Relaxed structures from a DFT study of interstitial Li at the In core of the 90° Shockley partial in InP (F-43m)

They can include metastable forms and reference structures, such as a clean host or a free molecule. Learned potentials proposed many of the starting structures, and made any amorphous part.

The defect in the dipole's cell (In288LiP288, charge +3), relaxed in r2SCAN:
577
Lattice="20.4103 -20.5032 0.021 22.9027 20.5032 -0.0398 0 0 16.707" pbc="T T T"
P 11.418 -10.674 0.017
P 21.138 -7.261 0.005
P 28.304 -7.26 0.005
In 16.335 -6.41 0.001
In 23.547 -6.395 0.003
In 30.703 -6.423 0.025
P 16.484 -3.852 -0.002
P 30.783 -3.86 0.01
P 37.693 -3.926 -0.002
P 23.695 -3.835 0
In 18.934 -2.993 0.006
In 26.103 -2.956 -0.008
P 19.35 -0.454 0.013
P 36.878 2.935 -0.01
P 22.067 2.989 -0.003
In 17.403 3.913 -0.011
In 24.49 3.865 -0.009
P 17.443 6.449 0.005
P 24.597 6.419 -0.004
P 31.884 6.357 0.037
In 34.307 7.243 -0.01
In 19.841 7.288 -0.005
In 27.02 7.259 -0.001
P 12.65 9.81 -0.014
P 19.84 9.834 0.004
P 27.051 9.821 -0.008
In 15.048 10.643 0.031
In 22.237 10.69 -0.011
In 29.47 10.668 0.003
P 22.177 13.246 -0.018
P 29.437 13.234 -0.024
In 17.393 14.031 -0.005
In 24.579 14.091 -0.028
In 19.637 17.495 -0.036
In 31.868 3.778 0.111
P 15.006 13.185 0.089
In 14.607 0.599 0.204
In 33.186 -3.083 0.289
P 33.935 -0.613 0.9
In 12.051 0.649 1.337
P 36.008 -0.628 1.739
In 12.664 -6.292 2.045
P 12.732 -3.683 1.958
P 30.051 -0.497 2.006
In 4.656 0.431 2.049
In 25.391 0.447 1.994
In 40.846 0.448 2.035
P 11.44 3.106 1.978
In 6.723 3.918 1.977
In 13.843 4.02 1.994
In 9.055 7.301 2.025
In 23.222 17.508 2.041
P 22.848 20.057 2.039
P 17.624 -17.507 2.084
In 20.028 -16.644 2.086
P 19.91 -14.093 2.089
P 27.079 -14.054 2.068
In 15.027 -13.269 2.095
In 22.308 -13.233 2.084
P 15.036 -10.687 2.093
P 22.285 -10.68 2.087
P 29.449 -10.672 2.082
In 31.859 -9.884 2.088
In 10.215 -9.781 2.109
In 17.463 -9.83 2.095
In 24.679 -9.812 2.087
P 31.844 -7.353 2.095
P 17.519 -7.261 2.102
P 24.721 -7.261 2.088
P 10.232 -7.187 2.09
In 19.947 -6.409 2.096
In 27.12 -6.415 2.087
P 27.227 -3.86 2.078
P 5.2 -3.848 2.09
P 20.101 -3.848 2.102
In 36.515 -3.14 2.101
In 7.627 -3.017 2.105
In 15.28 -2.976 2.067
In 22.528 -2.968 2.084
In 29.624 -3.035 2.095
P 7.123 -0.467 2.062
P 15.882 -0.475 2.136
P 22.946 -0.428 2.064
In 18.276 0.426 2.129
P 4.38 2.981 2.053
P 18.494 2.98 2.088
P 25.708 2.993 2.065
In 35.544 3.718 2.077
In 28.165 3.823 2.073
In 20.902 3.856 2.09
P 35.508 6.315 2.065
P 21 6.409 2.088
P 28.242 6.39 2.081
P 13.85 6.524 2.079
In 30.677 7.231 2.129
In 16.269 7.294 2.091
In 23.405 7.277 2.086
P 16.249 9.827 2.117
P 23.43 9.834 2.081
P 30.705 9.815 2.092
In 18.644 10.674 2.094
In 25.842 10.683 2.078
P 18.586 13.221 2.094
P 25.799 13.245 2.066
In 20.972 14.088 2.074
In 28.213 14.09 2.066
P 20.837 16.643 2.054
In 34.226 -6.531 2.224
P 33.035 2.884 2.249
P 34.166 -3.996 2.411
In 32.354 0.416 2.65
P 12.129 -0.326 3.966
In 28.831 0.429 4.038
In 37.082 0.428 3.987
Li 12.481 2.201 4.016
In 11.597 -2.902 4.117
P 26.445 -0.438 4.132
P 39.565 -0.438 4.051
In 1.133 0.435 4.147
P 14.895 2.965 4.125
P 36.851 2.971 4.146
P 7.87 3.142 4.137
In 39.287 3.84 4.125
In 10.235 3.999 4.077
P 10.249 6.506 4.136
P 24.438 16.644 4.135
In 19.638 17.526 4.13
P 21.23 -17.519 4.173
In 23.614 -16.645 4.17
P 16.275 -14.104 4.176
P 23.501 -14.099 4.175
In 18.692 -13.246 4.175
In 25.882 -13.229 4.167
P 11.421 -10.685 4.19
P 18.677 -10.687 4.177
P 25.852 -10.688 4.174
In 28.246 -9.858 4.172
In 13.832 -9.777 4.171
In 21.088 -9.829 4.176
P 21.141 -7.272 4.178
P 28.249 -7.323 4.177
P 13.861 -7.183 4.153
In 30.661 -6.584 4.189
In 16.317 -6.383 4.188
In 23.545 -6.4 4.174
In 9.024 -6.295 4.183
P 30.641 -4.065 4.167
P 37.704 -3.902 4.203
P 16.435 -3.813 4.199
P 23.688 -3.846 4.17
P 9.051 -3.668 4.171
In 3.936 -3.01 4.172
In 18.91 -2.977 4.185
In 26.094 -2.983 4.164
P 3.557 -0.456 4.161
P 19.357 -0.441 4.244
In 14.736 0.345 4.215
In 21.797 0.437 4.18
In 7.813 0.658 4.154
P 29.357 2.947 4.183
P 22.083 2.987 4.17
In 17.337 3.847 4.168
In 24.507 3.857 4.157
P 31.879 6.348 4.241
P 17.399 6.397 4.184
P 24.613 6.418 4.166
In 34.309 7.228 4.16
In 12.66 7.312 4.172
In 19.809 7.253 4.176
In 27.034 7.274 4.166
P 12.638 9.839 4.178
P 19.826 9.806 4.178
P 27.075 9.844 4.163
In 15.053 10.626 4.214
In 22.224 10.676 4.17
In 29.498 10.712 4.172
P 22.173 13.233 4.162
P 29.5 13.3 4.151
In 17.394 14.048 4.189
In 24.573 14.085 4.152
In 31.851 3.769 4.332
P 15.025 13.16 4.267
In 32.926 -3.12 4.49
P 32.252 -0.633 5.128
P 30.174 -0.63 5.949
P 36.122 -0.501 6.132
In 40.817 0.436 6.138
In 29.583 -3.122 6.24
In 7.64 -3.006 6.243
In 25.361 0.461 6.248
In 11.401 0.559 6.227
P 4.389 2.985 6.241
P 11.445 3.096 6.196
In 28.13 3.853 6.244
P 13.842 6.459 6.25
In 9.056 7.311 6.244
P 25.805 13.244 6.239
In 20.974 14.095 6.247
In 28.219 14.091 6.236
P 20.836 16.654 6.221
In 23.222 17.518 6.221
P 22.854 20.068 6.181
P 17.603 -17.516 6.255
In 20.016 -16.657 6.259
P 19.9 -14.102 6.266
P 27.081 -14.042 6.268
In 15.069 -13.225 6.265
In 22.301 -13.242 6.266
P 15.052 -10.656 6.254
P 22.276 -10.688 6.268
P 29.451 -10.66 6.265
In 31.857 -9.859 6.295
In 10.217 -9.789 6.278
In 17.479 -9.82 6.264
In 24.67 -9.82 6.262
P 17.532 -7.259 6.261
P 24.707 -7.271 6.266
P 31.845 -7.327 6.302
P 10.23 -7.194 6.275
In 19.957 -6.409 6.265
In 27.108 -6.443 6.268
In 12.669 -6.324 6.263
P 20.109 -3.852 6.262
P 27.19 -3.893 6.264
P 5.213 -3.844 6.254
P 12.739 -3.716 6.272
In 22.535 -2.977 6.262
In 36.507 -3.046 6.274
In 15.262 -2.945 6.314
P 7.142 -0.448 6.28
P 22.951 -0.438 6.266
In 4.673 0.437 6.257
In 18.135 0.432 6.317
P 18.474 2.978 6.262
P 25.688 3.004 6.255
In 20.895 3.847 6.251
In 35.638 3.842 6.276
In 6.728 3.932 6.292
In 13.901 3.936 6.28
P 20.998 6.404 6.261
P 28.231 6.412 6.262
P 35.557 6.402 6.251
In 16.253 7.274 6.281
In 23.407 7.269 6.252
In 30.663 7.256 6.305
P 16.244 9.812 6.301
P 23.434 9.829 6.255
P 30.699 9.832 6.268
In 18.643 10.658 6.267
In 25.846 10.679 6.25
P 18.594 13.205 6.266
In 34.238 -6.52 6.37
P 15.654 -0.396 6.437
P 33.219 2.94 6.43
P 34.19 -3.98 6.486
In 33.844 0.465 6.821
In 29.13 0.437 8.192
In 37.36 0.405 8.163
P 21.225 -17.522 8.345
P 25.873 -10.643 8.35
P 13.893 -7.234 8.329
In 11.296 -3.032 8.307
In 26.103 -2.956 8.346
P 10.504 -0.538 8.259
P 39.748 -0.454 8.269
P 26.641 -0.43 8.263
In 1.133 0.43 8.321
In 21.772 0.443 8.333
P 36.88 2.937 8.342
P 7.946 3.039 8.331
P 22.068 2.99 8.343
P 29.391 2.977 8.311
In 24.491 3.866 8.34
In 39.291 3.854 8.319
P 24.597 6.42 8.347
P 10.266 6.479 8.313
In 34.306 7.242 8.344
P 12.653 9.814 8.346
P 27.05 9.823 8.345
In 22.241 10.697 8.344
P 29.435 13.235 8.335
P 22.185 13.254 8.336
In 24.589 14.102 8.329
P 24.462 16.662 8.307
In 19.639 17.495 8.317
In 23.608 -16.649 8.357
P 16.279 -14.09 8.357
P 23.51 -14.095 8.35
In 18.696 -13.236 8.357
In 25.882 -13.184 8.352
P 11.417 -10.675 8.373
P 18.675 -10.676 8.358
In 13.841 -9.811 8.35
In 21.087 -9.821 8.356
In 28.273 -9.803 8.354
P 21.138 -7.261 8.36
P 28.303 -7.256 8.358
In 8.946 -6.411 8.369
In 16.337 -6.411 8.355
In 23.547 -6.395 8.357
In 30.703 -6.421 8.379
P 16.49 -3.852 8.358
P 30.782 -3.859 8.364
P 37.694 -3.925 8.351
P 8.854 -3.844 8.368
P 23.695 -3.836 8.354
In 3.968 -2.994 8.355
In 18.939 -2.992 8.356
P 19.361 -0.455 8.352
P 3.588 -0.442 8.37
In 8.161 0.499 8.423
P 15.02 3.099 8.366
In 17.401 3.914 8.365
In 10.298 3.958 8.353
P 31.883 6.356 8.39
P 17.446 6.451 8.365
In 12.671 7.286 8.351
In 19.843 7.291 8.354
In 27.02 7.261 8.352
P 19.844 9.838 8.358
In 15.051 10.645 8.392
In 29.469 10.667 8.358
P 15.008 13.186 8.444
In 17.395 14.033 8.35
In 31.867 3.777 8.465
In 33.185 -3.082 8.643
In 14.537 0.592 8.561
P 33.934 -0.613 9.254
In 12.071 0.591 9.926
P 36.007 -0.627 10.09
P 12.772 -3.753 10.319
In 25.389 0.448 10.347
P 17.627 -17.506 10.434
In 20.032 -16.645 10.437
P 19.913 -14.093 10.44
P 27.082 -14.04 10.421
In 15.028 -13.269 10.448
In 22.312 -13.234 10.44
P 15.036 -10.688 10.446
P 22.285 -10.68 10.44
P 29.451 -10.664 10.435
In 31.861 -9.88 10.449
In 17.462 -9.829 10.449
In 24.68 -9.812 10.443
P 24.72 -7.261 10.442
P 31.846 -7.349 10.449
In 19.946 -6.406 10.449
In 27.119 -6.413 10.441
In 12.677 -6.339 10.398
P 27.226 -3.858 10.432
In 22.527 -2.967 10.438
In 29.623 -3.034 10.448
In 15.295 -2.939 10.424
P 30.049 -0.495 10.361
P 22.944 -0.427 10.415
In 40.856 0.45 10.373
P 4.392 2.982 10.415
P 11.447 3.042 10.393
P 18.516 2.984 10.446
P 25.707 2.993 10.416
In 35.543 3.717 10.429
In 28.164 3.823 10.425
In 6.735 3.929 10.409
In 20.913 3.86 10.441
In 13.809 3.964 10.423
P 35.508 6.314 10.419
P 21.008 6.414 10.442
P 28.241 6.39 10.434
P 13.851 6.487 10.447
In 9.06 7.308 10.401
In 23.411 7.282 10.439
P 23.436 9.84 10.435
P 30.704 9.813 10.446
In 18.643 10.671 10.449
In 25.847 10.692 10.433
P 18.588 13.22 10.447
P 25.81 13.256 10.421
In 20.973 14.089 10.427
In 28.224 14.111 10.428
P 20.84 16.645 10.405
In 23.225 17.51 10.394
P 22.861 20.06 10.364
In 10.213 -9.784 10.468
P 17.519 -7.26 10.457
P 10.232 -7.193 10.455
P 5.222 -3.826 10.454
P 20.1 -3.845 10.457
In 36.515 -3.138 10.454
In 7.639 -2.937 10.487
P 15.897 -0.441 10.473
In 4.765 0.44 10.473
In 18.28 0.431 10.463
In 30.676 7.229 10.483
In 16.26 7.281 10.456
P 16.25 9.819 10.473
In 34.227 -6.529 10.579
P 7.218 -0.388 10.582
P 33.034 2.884 10.602
P 34.166 -3.994 10.764
In 32.353 0.417 11.004
P 12.361 -0.451 12.259
In 37.084 0.428 12.336
P 39.568 -0.436 12.39
In 28.828 0.429 12.393
P 21.224 -17.517 12.525
In 23.613 -16.649 12.527
P 16.275 -14.102 12.53
P 23.504 -14.1 12.528
In 18.693 -13.246 12.527
In 25.889 -13.23 12.527
P 11.422 -10.689 12.545
P 18.677 -10.686 12.531
P 25.853 -10.686 12.529
In 28.246 -9.855 12.526
In 13.835 -9.784 12.529
In 21.088 -9.828 12.529
P 21.14 -7.27 12.532
P 28.248 -7.32 12.531
P 13.866 -7.196 12.518
In 30.66 -6.582 12.543
In 16.314 -6.375 12.54
In 23.545 -6.399 12.529
In 9.024 -6.261 12.541
P 30.641 -4.062 12.521
P 23.686 -3.844 12.525
P 9.061 -3.644 12.541
In 3.927 -3.001 12.527
In 18.906 -2.969 12.54
In 26.092 -2.982 12.519
In 11.631 -2.916 12.457
P 3.521 -0.456 12.497
P 26.441 -0.437 12.487
In 1.117 0.437 12.486
In 21.793 0.439 12.532
P 29.355 2.947 12.537
P 14.94 2.974 12.482
P 22.091 2.988 12.522
P 36.851 2.971 12.498
P 7.883 3.109 12.49
In 17.331 3.844 12.523
In 39.286 3.841 12.476
In 24.511 3.858 12.51
In 10.264 3.963 12.482
P 17.415 6.397 12.539
P 24.616 6.419 12.519
P 10.262 6.494 12.48
In 34.309 7.225 12.514
In 12.659 7.31 12.529
In 19.814 7.258 12.529
In 27.037 7.276 12.519
P 12.645 9.84 12.531
P 19.829 9.81 12.532
P 27.078 9.846 12.516
In 22.226 10.678 12.524
In 29.5 10.717 12.525
P 22.172 13.234 12.515
P 29.507 13.303 12.507
In 17.396 14.05 12.541
In 24.573 14.086 12.507
P 24.433 16.643 12.487
In 19.638 17.528 12.48
P 37.704 -3.9 12.555
P 16.435 -3.805 12.554
P 19.355 -0.435 12.59
In 14.748 0.407 12.571
P 31.879 6.347 12.595
In 15.056 10.628 12.568
P 15.028 13.162 12.62
In 8.348 0.591 12.702
In 31.85 3.768 12.686
In 32.927 -3.119 12.844
P 32.252 -0.632 13.482
In 10.831 0.589 13.982
P 30.174 -0.629 14.304
P 36.127 -0.499 14.485
In 40.802 0.434 14.486
P 11.445 3.03 14.529
P 22.831 20.066 14.519
P 17.596 -17.516 14.608
In 20.007 -16.655 14.609
P 19.899 -14.101 14.619
P 27.082 -14.055 14.624
In 15.07 -13.224 14.621
In 22.302 -13.242 14.615
P 15.052 -10.654 14.617
P 22.277 -10.687 14.621
P 29.45 -10.664 14.616
In 31.854 -9.859 14.641
In 10.216 -9.786 14.629
In 17.479 -9.818 14.618
In 24.672 -9.821 14.616
P 17.531 -7.256 14.614
P 24.707 -7.271 14.621
P 10.231 -7.194 14.622
In 19.955 -6.405 14.619
In 27.108 -6.443 14.622
In 12.668 -6.319 14.623
P 5.196 -3.86 14.601
P 27.191 -3.892 14.618
P 20.105 -3.848 14.617
P 12.739 -3.726 14.636
In 29.584 -3.121 14.595
In 22.531 -2.974 14.617
In 36.508 -3.045 14.627
In 7.598 -2.941 14.594
P 6.967 -0.447 14.603
P 22.943 -0.435 14.623
In 4.602 0.432 14.609
In 25.355 0.462 14.604
P 4.376 2.987 14.598
P 18.495 2.977 14.611
P 25.687 3.004 14.611
In 20.905 3.846 14.606
In 35.639 3.842 14.629
In 6.735 3.907 14.587
In 13.83 3.878 14.565
In 28.129 3.853 14.599
P 13.841 6.424 14.595
P 21.003 6.403 14.614
P 28.231 6.412 14.616
P 35.558 6.402 14.605
In 9.058 7.304 14.569
In 16.24 7.261 14.623
In 23.409 7.268 14.606
P 23.433 9.826 14.608
P 30.7 9.831 14.62
In 18.638 10.654 14.619
In 25.844 10.674 14.603
P 18.591 13.202 14.619
P 25.799 13.235 14.592
In 20.969 14.092 14.599
In 28.211 14.086 14.586
P 20.828 16.65 14.574
In 23.212 17.515 14.57
P 31.845 -7.326 14.654
In 34.238 -6.519 14.722
In 15.247 -2.931 14.662
In 18.142 0.434 14.671
In 30.663 7.256 14.658
P 16.243 9.802 14.653
P 34.191 -3.979 14.839
P 15.676 -0.392 14.787
P 33.22 2.94 14.783
In 33.847 0.465 15.174
P 10.538 -0.45 16.36
In 29.13 0.437 16.546
In 37.361 0.404 16.52
In 11.263 -2.924 16.614
P 39.75 -0.453 16.627
P 26.64 -0.43 16.616
In 8.163 0.434 16.636
In 10.266 3.948 16.566
P 21.209 -17.52 16.7
In 23.594 -16.645 16.692
P 16.279 -14.091 16.713
P 23.506 -14.092 16.705
In 18.696 -13.236 16.71
In 25.883 -13.191 16.692
P 18.675 -10.676 16.711
P 25.873 -10.648 16.706
In 13.839 -9.8 16.711
In 21.087 -9.82 16.709
In 28.274 -9.809 16.702
P 13.887 -7.22 16.697
In 8.947 -6.398 16.707
P 8.851 -3.834 16.691
In 3.947 -3.009 16.691
P 3.484 -0.468 16.702
In 1.064 0.429 16.68
In 21.765 0.442 16.695
P 7.933 2.995 16.655
P 29.391 2.977 16.665
P 15.017 3.106 16.673
In 39.289 3.853 16.674
P 10.258 6.472 16.655
In 12.662 7.281 16.667
P 24.443 16.649 16.659
